Simulation summary

crystal & space group & case & theory & remark & result \\
\hline
γ-Nb$_5$Si$_3$ & - & $\mathrm{Sb_{Si}}$ center, 1 out of 12 & GGA-PBEsol & - & DOS within ~0.4 eV of E$_F$ 0.641 states/eV per atom \\
Y$_4$Co$_3$Ga & Pmm2 & - & AM05 & - & DOS within ~0.4 eV of E$_F$ 1.041 states/eV per atom; DOS spin polarization near E$_F$ -15.49 %; largest atomic spin magnetic moment 0.674 μ_B \\
MoAl & Fd$\bar{3}$m & - & r²SCAN+SOC & doubtful: the average over energy may be far from the value at the Fermi level itself, and can even change the other way & DOS within ~0.4 eV of E$_F$ 0.324 states/eV per atom \\
Cu$_2$C$_3$S$_3$ & P$\bar{1}$ & - & HSE & doubtful: the average over energy may be far from the value at the Fermi level itself, and can even change the other way & DOS within ~0.4 eV of E$_F$ 0.111 states/eV per atom \\
PdGa$_5$ & I4/mcm & neutral $\mathrm{N_{i}}$ center, 24-atom supercell & LDA & - & DOS within ~0.4 eV of E$_F$ 0.252 states/eV per atom \\
AgInS2 & Pmn21 & P substituting for S (next to 1 Ag and 3 In), 1 in 16 & LDA & - & DOS within ~0.4 eV of E$_F$ 0.140 states/eV per atom \\
Sr$_2$Cu$_3$ZnSn$_4$ & C222 & $\mathrm{Bi_{Sn}}$ center (site 1 of 3), 1 out of 12 & r²SCAN & - & DOS within ~0.4 eV of E$_F$ 0.342 states/eV per atom \\
Pt$_9$ZnSn$_2$ & P4/mmm & neutral $\mathrm{Zn_{Pt}}$ center (site 3 of 4), 24-atom supercell & HSE & - & DOS within ~0.4 eV of E$_F$ 0.352 states/eV per atom \\
HfTiMoCo & F$\bar{4}$3m & $\mathrm{Ru_{Co}}$ center, 1 out of 8 & HSE & - & DOS within ~0.4 eV of E$_F$ 0.528 states/eV per atom \\
Zr$_3$Pd$_2$In & P4/mmm & $\mathrm{Pb_{In}}$ center, 1 out of 4 & HSE & - & DOS within ~0.4 eV of E$_F$ 0.651 states/eV per atom \\
Sr$_3$Nb$_4$O$_{12}$ & Im$\bar{3}$ & $\mathrm{Ta_{Nb}}$ center, 1 out of 8 & vdW-DF2 & - & DOS within ~0.4 eV of E$_F$ 0.211 states/eV per atom \\
SnPtSe4 & P-3m1 & W substituting for Sn, 1 in 4 & LDA & - & DOS within ~0.4 eV of E$_F$ 0.330 states/eV per atom \\